[r2SCAN] ordered ZrZnGa₀.₅Al₀.₅ (P6̄m2, No. 187): unscreened Drude ħω_p = 3.97 eV, smallest eigenvalue of the unscreened plasma frequency tensor = 2.91 eV, lowest-energy plasmon = 15.94 eV, fraction of incident sunlight absorbed by an opaque specimen = 49 %, T_lum (film thickness 10 nm) = 27 %, width of the hyperbolic region = 0.00 eV
[r2SCAN] Cu₅GeP (P4/mmm, No. 123): unscreened Drude ħω_p = 6.06 eV, smallest eigenvalue of the unscreened plasma frequency tensor = 5.59 eV, lowest-energy plasmon = 16.59 eV, −ε1/ε2 at 633 nm = 0.09, fraction of incident sunlight absorbed by an opaque specimen = 41 %, T_lum (film thickness 10 nm) = 45 %
[r2SCAN] Ti₃Ru₂Ag (P4/mmm, No. 123): unscreened Drude ħω_p = 3.81 eV, smallest eigenvalue of the unscreened plasma frequency tensor = 3.27 eV, lowest-energy plasmon = 11.28 eV, fraction of incident sunlight absorbed by an opaque specimen = 44 %, T_lum (film thickness 10 nm) = 18 %, width of the hyperbolic region = 0.00 eV
[r2SCAN] UAl3C3 (P63/mmc): unscreened Drude ħω_p = 2.30 eV, smallest eigenvalue of the unscreened plasma frequency tensor = 0.17 eV, lowest-energy plasmon = 17.95 eV, fraction of incident sunlight absorbed by an opaque specimen = 65 %, T_lum (film thickness 10 nm) = 41 %, width of the hyperbolic region = 0.21 eV